Calculated properties

| Crystal | Space group | System | Method | Remark | Result |
|---|---|---|---|---|---|
| non-crystalline SiOCN with 11 atom % H (represented by Si40O40N18C10H14) | - | reaction Si-N + H2S → Si-SH + H-N of one molecule with one Si-N bond, one site chosen for a low-lying product: 1.75 Å bond, attacked Si with 2 O and 2 N neighbors, leaving N with 3 Si neighbors, angles to the bond 125° and 126° | r2SCAN+rVV10 | not checked against measurements; the glass is a bond-switching model | energy of the molecule beside the bond before it reacts (relative to the free gas and the empty glass) -0.56 eV |
| tantalum carbide | Fm-3m, No. 225 | interstitial helium (He_{i}) diffusion | r2SCAN+rVV10 on rescaled r2SCAN geometries | not checked against measurements; the barrier differs much at the rougher settings that chose the path | migration barrier for diffusion in three dimensions (without zero-point energy) 0.70 eV; migration barrier for diffusion in three dimensions (with zero-point energy from r2SCAN) 0.66 eV |
| wurtzite AlN | P63mc | S on N's site next to a vacancy of N, charge +1, spin 1/2, about C1 symmetry, nucleus: Al with 4 N at 1.88 to 1.89 Å, 6.02 Å from the atom with the most spin | hybrid DFT (HSE06) | the isotropic part lacks core polarization | isotropic ²⁷Al hyperfine coupling a 14.6 MHz; axial ²⁷Al hyperfine coupling b (A∥ = a + 2b) 1.39 MHz |
| Ge(110) terminated with 1 ML H (one per top Ge atom) and carrying an extra 4.4 H/nm² | - | reaction 1/2 H2(g) → H(surface), A = 1.36 nm² per surface cell | RPBE//r2SCAN+rVV10 | r2SCAN+rVV10 missed its lab check on metals; a rebuilt layer, which a real surface needn't reach | mean reaction energy (from zero up to this coverage) 0.23 eV |
| bare diamond(100), with symmetric dimers (2×1) | - | surface C atom (bonded to 3 C, and to Mo of the adsorbate; level with the adsorbate-free surface's top heavy atom; one of 2 alike) beside intact adsorbed MoO2Cl2, coverage 0.99 per nm² | r2SCAN+rVV10 | partly dissociated, with a bond stretched by over 18% | shortest bond length C-C 1.51 Å; longest bond length C-C 1.52 Å; bond length C-Mo (to the adsorbate) 2.08 Å |
| A-type lanthanum oxide | - | defect pair of a native oxygen interstitial and a zirconium substitutional on lanthanum (O_{i}–Zr_{La}), charge 0, spin 1/2, about Cs symmetry, nucleus: Zr with 5 O at 2.01 to 2.13 Å, part of the defect, 3.33 Å from the atom with the most spin | PBEsol on HSE06 geometries | this charge is never the stable one | quadrupole coupling eQVzz/h of ⁹¹Zr 54.5 MHz; net spin on the atom (in its Voronoi cell) 0.004 electrons |
| CHCHCHCHCHCCHCH adsorbed on Al/Cu-terminated η2-CuAl (001) (b < c < a axis convention) | - | - | optB88-vdW//rev-vdW-DF2 | the same calculation in rev-vdW-DF2 missed its lab check | formation energy (against CH4(g) and H2(g)) 8.74 eV |
| zinc-blende indium arsenide | - | tin substitutional on arsenic (Sn_{As}), q = +1, 2 unpaired spins | DFT (r2SCAN) | rough, as its electronic state depends on the k-points; the host's gap nearly or wholly closes in this functional; sensitive to a small gap between the defect's levels | stretching force constant between Sn and In (the nearest In) 6.7 eV/Å²; stretching force constant between Sn and In (the 2nd to 4th nearest In) 3.8 eV/Å² |
| gaseous LaCp2H | - | name: bis(cyclopentadienyl)hydridolanthanum | ωB97M-V without VV10//ωB97X-D3(BJ) | not checked against measurements | mean static electronic polarizability 22.9 Å³ |
| α-In2Se3-type monolayer Al2S2Se (S-Al-S-Al-Se, bottom to top) | - | the polar form is the one with its fourfold metal below, lowest form kept from a search in a 1×1 cell, on the polar form's lattice, space group P3m1 | r2SCAN+rVV10 | not checked against measurements; only roughly relaxed, and may have returned to the polar or another known form | energy relative to the polar form 4.00 meV per 5-atom cell; magnitude of the electrostatic potential step across it 2.15 V; thickness between its outer atomic planes 5.90 Å |
| 4H-SiC(0001), with one OH on each top Si atom | - | ordered monolayer of the silanetriol C6H8O3Si (O-H* + R-Si(OH)3 → O-Si(OH)2R* + H2O, R = phenyl), 4.88 molecules per nm², 2 per cell | BEEF-vdW on rev-vdW-DF2 geometries | this kind of calculation missed its lab check; on the hexagonally stacked one of this polytype's two terraces; such changes were mostly too negative; the silanes aren't cross-linked; the uncoated slab has two close forms, which differ in work function | change in work function on coating (the step in the vacuum level, with no band bending) -0.14 eV |
| hydroxylated α-Al2O3(0001), with 15.3 bridging OH per nm² | - | ordered monolayer of the silanetriol C11H27NO3Si (O-H* + R-Si(OH)3 → O-Si(OH)2R* + H2O, R = 11-aminoundecyl), 3.41 molecules per nm², 2 per cell | BEEF-vdW on rev-vdW-DF2 geometries | this kind of calculation missed its lab check; such changes were mostly too negative; the silanes aren't cross-linked | change in work function on coating (the step in the vacuum level, with no band bending) 1.04 eV |
| the aqueous cleavage of the Al-O bond of Al(OH)2(H2O)-OAl(OH)2(H2O) (a cluster model of Al2O3) by HCl | - | 3 further explicit waters, etchant at 1 mol/L, its parts already together, a path on which the metal first binds the new group | LC-ωPBE-D3(BJ)/SMD//B3LYP-D4 | this method missed its lab check; the vibrations don't confirm a saddle; includes the metal's uptake of water; the metal may hold too few waters; forms with a further bridge, which can be much lower, were left out | Gibbs energy of the second transition state relative to the separated reactants (Al-O breaks, 25 °C) -1.2 kJ/mol |
| alpha-quartz silica | P3221, No. 154 | defect pair of an interstitial lithium atom and a magnesium substitutional on silicon (Li_{i}–Mg_{Si}), charge 0, spin 1/2, about C1 symmetry, nucleus: Si with 4 O at 1.59 to 1.67 Å, 1.67 Å from the atom with the most spin | PBEsol on HSE06 geometries | the isotropic part lacks core polarization | isotropic ²⁹Si hyperfine coupling a 26.8 MHz; axial ²⁹Si hyperfine coupling b (A∥ = a + 2b) -0.56 MHz |
| Rh(MeCp)(chd) adsorbed on Rh(100) | - | chd: 1,3-cyclohexadiene | optB88-vdW//rev-vdW-DF2 | the same calculation in rev-vdW-DF2 missed its lab check; an adsorbed state has a lower form, perhaps behind a barrier | adsorption energy (negative if bound) -1.73 eV; formation energy (against Rh(s), CH4(g) and H2(g)) 11.36 eV |
| thermal ALD of Ru on Ru(10-11) using Ru(DMPD)2 and NH3 | - | doses: 10 Pa for 2 s then 100 Pa for 10 s, with 5 s purges, dmpd: 2,4-dimethylpentadienyl | a mean-field microkinetic model on r2SCAN+rVV10//rev-vdW-DF2 (worse than guessing on published processes) | this model missed its lab check; the model has no sink for the precursor's carbon, so any that stays limits growth; self-limited growth | net Ru growth per cycle (400 °C) 0.69 atoms/nm² |
| silicon-rich hydrogenated amorphous silicon nitride (SiN:H) with 13% H (modelled as Si52N56H16) | - | reaction Si-H + H2 → Si-H + H2 of one molecule with one Si-H bond, lowest found in a search over such bonds | rev-vdW-DF2 on r2SCAN+rVV10 geometries | the same calculation in r2SCAN+rVV10 missed its lab check on reaction energies; the glass is a bond-switching model; an exchange, so it measures only a rearrangement of the glass | reaction energy (from the free gas and the empty glass, with the by-product removed to the gas, negative if favourable) 0.00 eV |
| zinc-blende gallium antimonide | - | interstitial aluminum atom (Al_{i}), charge state +1, free-carrier scattering neglected, defect concentration 1 × 10²⁰ cm⁻³ | r2SCAN + T-matrix and Boltzmann transport | this method missed its lab check on dopants that give free carriers; the defect's scattering is probably a little low | lattice thermal conductivity at 300 K (free paths limited by boundaries to 20 nm) 3.35 W/(m K); lattice thermal conductivity at 300 K (free paths limited by boundaries to 100 nm) 6.51 W/(m K); lattice thermal conductivity at 300 K (free paths limited by boundaries to 1000 nm) 12.8 W/(m K) |
| the reaction AlH3(N(CH3)3)* → AlH3* + N(CH3)3* on Al/Ni-terminated NiAl(110) precovered with 1.2 iPr-dad per nm² | - | 1.64 nm² cell, iPr-dad: 1,4-diisopropyl-1,4-diazabutadiene | optB88-vdW//rev-vdW-DF2 | the same calculation in rev-vdW-DF2 missed its lab check on clean surfaces' barriers; the barrier may be too high, as the path starts above the reactants' lowest state | activation barrier from the adsorbed reactant 1.01 eV; energy of the transition state relative to the gas-phase reactant -0.71 eV |
| atomic Co adsorbed on Al/Co-terminated CoAl(110) precovered with 6.6 Cl per nm² | - | lateral cell area: 0.91 nm² | rev-vdW-DF2 | this method missed its lab check on clean surfaces | formation energy (against Co(s)) 0.88 eV |
| N(CH3)2 ligand loss from Al(N(CH3)2)F* to give AlF* and N(CH3)2* on the Al-terminated (10-11) surface of Ni2Al3 | - | - | r2SCAN+rVV10//rev-vdW-DF2 | this method puts whole depositions too far uphill | reaction energy (each species adsorbed separately) -0.11 eV |
| chd adsorbed on Ir(111) precovered with 5.8 CO per nm² | - | 1.03 nm² cell, chd: 1,3-cyclohexadiene | optB88-vdW//rev-vdW-DF2 | the same calculation in rev-vdW-DF2 missed its lab check on clean surfaces; the layer rearranges into a higher form than its reference, and a lower one may exist | adsorption energy (negative if bound) -1.72 eV; change in adsorption energy from the clean surface (positive if weaker) 0.66 eV |
| Al(CH3)2Cl* → Al(CH3)Cl* + CH3* on aluminum-terminated D0₂₃-phase ZrAl3(110) | - | - | r2SCAN+rVV10//rev-vdW-DF2 | this method puts whole depositions too far uphill | reaction energy (each species adsorbed separately) 0.04 eV |
| single molybdenum atom adsorbed on the Mo/Si-terminated (110) facet of C11b-structured MoSi2 | - | ideal, unreconstructed surface | DFT (r2SCAN) | not checked against measurements; its lowest form is Mo on Si's site plus Si adatom; uses lower magnetic states in which it wasn't relaxed; this ideal face wouldn't be stable in equilibrium | Vineyard attempt frequency (along [-110]) 34 THz; magnitude of the saddle's imaginary frequency (along [-110]) 1.8 THz |
| reaction CoCp(CO)2* → CoCp(CO)* + CO* on Si-terminated CoSi2(111) precovered with 2.0 (Cp) per nm² | - | lateral cell area: 1.49 nm² | harmonic transition-state theory on rev-vdW-DF2 | this method missed its lab check on clean surfaces' barriers; the layer rearranges into a higher form than its reference, and a lower one may exist; the search may have missed a lower arrangement of the layer; may be too fast, as any rise to the separated fragments isn't counted | log10 of the forward rate constant in s⁻¹ (200 °C) 5.6; log10 of the forward rate constant in s⁻¹ (300 °C) 7.0; log10 of the forward rate constant in s⁻¹ (400 °C) 7.9; log10 of the reaction probability per collision from the gas (300 °C, if the layer doesn't block it) -1.5 |
| c-boron nitride | - | interstitial platinum atom (Pt_{i}), chemical potentials referenced to the elemental phases | r2SCAN with HSE06 band edges | a lower state may be missing; the guest may have taken a host atom's site; not converged with the cell's size; not checked against measurements | formation energy with Fermi level in mid gap 19.42 eV; most stable charge with Fermi level in mid gap 1 e |
| rutile titanium dioxide | - | cobalt substitutional on titanium (Co_{Ti}), charge +1, spin 1, about C1 symmetry, nucleus: O with 3 Ti at 1.90 to 2.02 Å, 2.83 Å from the atom with the most spin | DD-PBE0 on HSE06 geometries | this charge is never the stable one; the sign means little, as η is near 1 | quadrupole coupling eQVzz/h of ¹⁷O 1.46 MHz |
| oxygen vacancy defect in an amorphous SiO2 capacitor with top and bottom TaN(001) electrodes and 4.0 more oxygen atoms per nm² | - | 5.8 angstrom from the electrode's outer atomic plane at interface no. 2, inside non-crystalline SiO2, bonding partners 2 Si, 8.0×10¹³ per square centimetre | hybrid DFT (HSE06) | one site in one model | charge state at the electrode's Fermi level 0.00 e; number of Bader electrons that the electrode gains from the defect 0.00; shortest distance across the vacancy, Si-Si 2.34 Å |
| the aqueous cleavage of the Si-O bond of SiF3-OSi(OH)3 (a cluster model of SiO2) by H3PO4 with H3O⁺ | - | 3 further explicit waters, etchant at 1 mol/L, its parts already together, associative path | ωB97M-V/C-PCM//B3LYP-D4 | this method missed its lab check | Gibbs energy of the reactant complex relative to the separated reactants (25 °C) 37.2 kJ/mol; Gibbs energy of the first intermediate relative to the separated reactants (adduct, 25 °C) 40.3 kJ/mol; Gibbs energy of the second transition state relative to the separated reactants (Si-O forms, 25 °C) 61.7 kJ/mol; Gibbs energy of the second intermediate relative to the separated reactants (adduct, 25 °C) 58.5 kJ/mol; Gibbs energy of the third intermediate relative to the separated reactants (adduct, 25 °C) 68.4 kJ/mol; Gibbs energy of the fourth transition state relative to the separated reactants (Si-O breaks, 25 °C) 68.5 kJ/mol |
| amorphous In-Ga oxide (In:Ga = 3:1) | - | O atom (bonded to 4 In at 2.13 to 2.30 Å), defect-free, quenched sample 5 | r2SCAN with semicore states | such values missed their lab check; a learned potential made the glass | quadrupole coupling C_Q of ¹⁷O -2.28 MHz |
| monoclinic HfO2 | P21/c | Al on Hf's site next to Sc on Hf's site, charge -1, spin 1/2, about C1 symmetry, nucleus: O with 1 Al at 1.87 Å, 1 Hf at 2.12 Å and 1 Sc at 2.76 Å, with the most spin | PBEsol on HSE06 geometries | this charge is never the stable one | isotropic ¹⁷O hyperfine coupling a -33.4 MHz; axial ¹⁷O hyperfine coupling b (A∥ = a + 2b) -81.5 MHz; quadrupole coupling eQVzz/h of ¹⁷O -8.49 MHz; net spin on the atom (in its Voronoi cell) 0.536 electrons |
| rutile tin dioxide | - | scandium substitutional on tin (Sc_{Sn}), charge +1, spin 1, about C2v symmetry, nucleus: Sn with 6 O at 2.06 to 2.08 Å, 3.61 Å from the atom with the most spin, mean of 4 alike | DD-PBE0 on HSE06 geometries | - | net spin on the atom (in its Voronoi cell) 0.000 electrons |